Calculated properties

FeVO(PO4) [C2/c] by r²SCAN+U (remark: not an altermagnet) => spin polarisation of a current along its best direction 0.00 %, largest altermagnetic splitting 0.00 eV, mean altermagnetic splitting 0.000 eV
ZrSi2N4 [P21] by the learned potential PET-MAD, at its own relaxed structure and not DFT's => volume in a learned potential, at its own relaxed structure 11.47 Å³ per atom, formation energy in a learned potential, at its own relaxed structures -1.275 eV per atom, energy above rivals in a learned potential, at its own relaxed structures 180 meV per atom
YNiCoO4 [P-1] by r²SCAN+U => density 5.90 g/cm³, energy above competing phases 44 meV/atom
CsRb2Al3Si14 [R-3] by LAK => density 2.89 g/cm³, energy above competing phases 10 meV/atom
Cr2GeO5 [P-3m1] by r²SCAN+U => volume 10.9 Å³ per atom
Ba2RuTaO6 [Fm-3m] by r2SCAN => volume 13.3 Å³ per atom
Sr2NiPd6 [R-3m], double counting: fixed, bands: r2scan, kelvin: 600 by r²SCAN+DMFT at 600 K with a fixed double counting, paramagnetic => paramagnet's gap by DMFT 0.0 eV, paramagnet's largest lasting local moment along one axis by DMFT 0.77 μB, largest instantaneous local moment along one axis by DMFT 1.03 μB
GeV3OS4 [Pbam] by r²SCAN+rVV10 => largest atomic moment 2.03 μB, magnetisation 0.00 T, size of the spin polarisation at Fermi level 0.00 %, lead of parallel spins over the best other order -29 meV per magnetic atom